Computed values

[HSE06] MgHg₇S₂Te₆ [Pm] (remark: doubtful: it includes the strain energy of another functional's geometry): mixing energy relative to Mg₄STe₃ and Hg₄STe₃ in the R3m structure = -21.52 meV atom⁻¹
[r2SCAN0] Mg₂Hg₂STe₃ [Pm] (remark: doubtful: it includes the strain energy of another functional's geometry): mixing energy relative to Mg₄STe₃ and Hg₄STe₃ in the R3m structure = 3.313 meV atom⁻¹